Simulation summary

We ran DFT-PBEsol on a neutral Vac_Ir center in IrCuAl₄ (#97) (24-atom supercell, elemental reference states) and found that its E_f is 2.7 eV. We ran vdW-DF-C09 on ZrGa₂ (#65) (remark: doubtful: it includes the strain energy of another functional's geometry) and found that its ΔE_f is -0.6 eV per atom. When CdZnV₂O₇ (#5) is calculated with DFT-PBE, the mean atomic volume is 14 Å³ per atom. When a P_Ge center (site 2 of 2) in Si₄CGe₃ (#38) (on 1 of 12 sublattice sites) is calculated with AM05 (remark: doubtful: it includes the strain energy of another functional's geometry), the substitution energy E_sub is -0.8 eV.